Computed values

BiInZr4 (#65) | r²SCAN | average volume per atom: 23.1 Å3/atom